Calculated properties

LAK + Boltzmann transport with a constant mean free path run on Bi2Nb3S6 (space group P63/mcm), r2SCAN structure (remark: not checked against measurements) finished: transverse orbital magnetoresistance ratio averaged over three axes for field times mean free path of 100 T nm = 0.91 %, transverse orbital magnetoresistance ratio averaged over three axes for field times mean free path of 1000 T nm = 24 %, longitudinal orbital magnetoresistance Δρ/ρ at Bℓ = 100 T nm, averaged over three axes = 0.13 %, longitudinal orbital magnetoresistance Δρ/ρ at Bℓ = 1000 T nm, averaged over three axes = 2.2 %
HSE06 + Boltzmann transport with a constant mean free path run on orthorhombic lithium calcium germanide LiCaGe2 (space group Pnma), r2SCAN-optimized geometry with lattice parameters b < a < c (remark: not checked against measurements) finished: transverse orbital magnetoresistance ratio averaged over three axes for field times mean free path of 100 T nm = 0.54 %, transverse orbital magnetoresistance ratio averaged over three axes for field times mean free path of 1000 T nm = 20 %, longitudinal orbital magnetoresistance Δρ/ρ at Bℓ = 100 T nm, averaged over three axes = 0.19 %, longitudinal orbital magnetoresistance Δρ/ρ at Bℓ = 1000 T nm, averaged over three axes = 5.3 %
HSE06 + Boltzmann transport with a constant mean free path run on tetragonal La-Al compound LaAl4 (space group I4/mmm), structure optimized with r2SCAN (remark: not checked against measurements) finished: transverse orbital magnetoresistance ratio averaged over three axes for field times mean free path of 100 T nm = 1.6 %, transverse orbital magnetoresistance ratio averaged over three axes for field times mean free path of 1000 T nm = 35 %, longitudinal orbital magnetoresistance Δρ/ρ at Bℓ = 100 T nm, averaged over three axes = 0.61 %, longitudinal orbital magnetoresistance Δρ/ρ at Bℓ = 1000 T nm, averaged over three axes = 13 %
HSE06 + Boltzmann transport with a constant mean free path run on rhombohedral ScHCl (space group R-3m), structure optimized with r2SCAN (remark: not checked against measurements; without dispersion, so weakly bound layers or chains may lie too far apart) finished: transverse orbital magnetoresistance ratio averaged over three axes for field times mean free path of 100 T nm = 1.2 %, transverse orbital magnetoresistance ratio averaged over three axes for field times mean free path of 1000 T nm = 72 %, longitudinal orbital magnetoresistance Δρ/ρ at Bℓ = 100 T nm, averaged over three axes = 0.19 %, longitudinal orbital magnetoresistance Δρ/ρ at Bℓ = 1000 T nm, averaged over three axes = 1.4 %
LAK + Boltzmann transport with a constant mean free path run on Lu5Si3C (space group P63/mcm), r2SCAN structure (remark: not checked against measurements) finished: transverse orbital magnetoresistance ratio averaged over three axes for field times mean free path of 100 T nm = 2.5 %, transverse orbital magnetoresistance ratio averaged over three axes for field times mean free path of 1000 T nm = 50 %, longitudinal orbital magnetoresistance Δρ/ρ at Bℓ = 100 T nm, averaged over three axes = 1.3 %, longitudinal orbital magnetoresistance Δρ/ρ at Bℓ = 1000 T nm, averaged over three axes = 20 %
r2SCAN with spin–orbit coupling + Boltzmann transport with a constant mean free path run on tetragonal Zr-Ni-Sn compound Zr2Ni2Sn (space group P4_2/mnm), structure optimized with r2SCAN (remark: not checked against measurements) finished: transverse orbital magnetoresistance ratio averaged over three axes for field times mean free path of 100 T nm = 3.4 %, transverse orbital magnetoresistance ratio averaged over three axes for field times mean free path of 1000 T nm = 88 %, longitudinal orbital magnetoresistance Δρ/ρ at Bℓ = 100 T nm, averaged over three axes = 0.94 %, longitudinal orbital magnetoresistance Δρ/ρ at Bℓ = 1000 T nm, averaged over three axes = 15 %
LAK + Boltzmann transport with a constant mean free path run on tetragonal Sr-Pd-Sn compound SrPdSn3 (space group I4mm), structure optimized with r2SCAN (remark: not checked against measurements) finished: transverse orbital magnetoresistance ratio averaged over three axes for field times mean free path of 100 T nm = 2.5 %, transverse orbital magnetoresistance ratio averaged over three axes for field times mean free path of 1000 T nm = 56 %, longitudinal orbital magnetoresistance Δρ/ρ at Bℓ = 100 T nm, averaged over three axes = 1.5 %, longitudinal orbital magnetoresistance Δρ/ρ at Bℓ = 1000 T nm, averaged over three axes = 22 %
r2SCAN with spin–orbit coupling + Boltzmann transport with a constant mean free path run on hexagonal zirconium thallium carbide (space group P6_3/mmc), structure optimized with r2SCAN (remark: not checked against measurements) finished: transverse orbital magnetoresistance ratio averaged over three axes for field times mean free path of 100 T nm = 2.3 %, transverse orbital magnetoresistance ratio averaged over three axes for field times mean free path of 1000 T nm = 66 %, longitudinal orbital magnetoresistance Δρ/ρ at Bℓ = 100 T nm, averaged over three axes = 0.39 %, longitudinal orbital magnetoresistance Δρ/ρ at Bℓ = 1000 T nm, averaged over three axes = 7.3 %
r2SCAN + Boltzmann transport with a constant mean free path run on Ni2TaAl (space group Fm-3m), r2SCAN structure (remark: not checked against measurements; the lattice has imaginary phonons at 295 K in one or more functionals) finished: transverse orbital magnetoresistance ratio averaged over three axes for field times mean free path of 100 T nm = 0.59 %, transverse orbital magnetoresistance ratio averaged over three axes for field times mean free path of 1000 T nm = 34 %, longitudinal orbital magnetoresistance Δρ/ρ at Bℓ = 100 T nm, averaged over three axes = 0.23 %, longitudinal orbital magnetoresistance Δρ/ρ at Bℓ = 1000 T nm, averaged over three axes = 4.5 %
r2SCAN with spin–orbit coupling + Boltzmann transport with a constant mean free path run on PdBi2 (space group I4/mmm), r2SCAN structure (remark: not checked against measurements; without dispersion, so weakly bound layers or chains may lie too far apart; the lattice has imaginary phonons at 295 K in one or more functionals) finished: transverse orbital magnetoresistance ratio averaged over three axes for field times mean free path of 100 T nm = 1.1 %, transverse orbital magnetoresistance ratio averaged over three axes for field times mean free path of 1000 T nm = 45 %, longitudinal orbital magnetoresistance Δρ/ρ at Bℓ = 100 T nm, averaged over three axes = 0.60 %, longitudinal orbital magnetoresistance Δρ/ρ at Bℓ = 1000 T nm, averaged over three axes = 19 %
LAK + Boltzmann transport with a constant mean free path run on trigonal Pd-Tl compound Pd13Tl9 (space group P-3m1), structure optimized with r2SCAN (remark: not checked against measurements) finished: transverse orbital magnetoresistance ratio averaged over three axes for field times mean free path of 100 T nm = 8.0 %, transverse orbital magnetoresistance ratio averaged over three axes for field times mean free path of 1000 T nm = 110 %, longitudinal orbital magnetoresistance Δρ/ρ at Bℓ = 100 T nm, averaged over three axes = 4.4 %, longitudinal orbital magnetoresistance Δρ/ρ at Bℓ = 1000 T nm, averaged over three axes = 43 %
HSE06 + Boltzmann transport with a constant mean free path run on Nb4CoSi (space group P4/mcc), r2SCAN structure (remark: not checked against measurements) finished: transverse orbital magnetoresistance ratio averaged over three axes for field times mean free path of 100 T nm = 2.6 %, transverse orbital magnetoresistance ratio averaged over three axes for field times mean free path of 1000 T nm = 67 %, longitudinal orbital magnetoresistance Δρ/ρ at Bℓ = 100 T nm, averaged over three axes = 1.4 %, longitudinal orbital magnetoresistance Δρ/ρ at Bℓ = 1000 T nm, averaged over three axes = 29 %